r²SCAN predicts that In2NbTi3N2 (P3m1, no. 156) has a volume of 14.6 Å³/atom. r²SCAN gives a β-Mg3As2(0001) slab a surface energy σ of 0.69 J m⁻².